According to PET-OMat-S (machine-learned potential), ZrZnGa2 (space group P4/mmm) has a C44 of 51.78 GPa, a Poisson's ratio (Hill) of 0.263, a speed of sound (longitudinal, polycrystalline) of 4.856 km/s, a v_t (polycrystal) of 2.754 km/s and a Debye temperature from elastic constants of 355.0 K. At the r²SCAN+SOC level, LaZnAl (space group Pnma) (remark: doubtful: it includes the strain energy of another functional's geometry) shows a ΔH_f of -0.49 eV per atom. According to PBEsol, MgHfAs (space group Fmmm) has a Debye temperature from elastic constants of 299.2 K. At the PBEsol level, As substituting for Ge (next to 2 Ge, 3 Mo, 3 Si and 2 W) in WMoSiGe3 (space group Amm2) (1 in 18) shows an electronic DOS in a window of about ±0.4 eV centered on the Fermi energy of 0.236 states/eV per atom. According to LDA, N_Se (6-fold site) in Ti3Se4 (space group P6_3/m) (1 in 16) (remark: doubtful: the average over energy may be far from the value at the Fermi level itself, and can even change the other way) has an electronic DOS in a window of about ±0.4 eV centered on the Fermi energy of 0.625 states/eV per atom. At the HSEsol level, Ni2Cu3Al3(10-10) surface (space group P-62m) (16.8 Å film) (remark: doubtful: it includes the strain energy of another functional's geometry) shows a surface energy σ of 2.21 J/m2. At the HISS level, Al substituting for Cu in infinite-layer SrCuO2 (space group P4/mmm) (25% Al) (remark: doubtful: the average over energy may be far from the value at the Fermi level itself, and can even change the other way) shows an electronic DOS in a window of about ±0.4 eV centered on the Fermi energy of 0.002 states/eV per atom. According to HSE06, neutral v_As (site 3 of 3) in GaAl4P2As3 (space group R3m) (70-atom cell) (remark: doubtful) has a total magnetic moment per cell of 0.500 μB and a maximum local spin moment of 0.048 μB.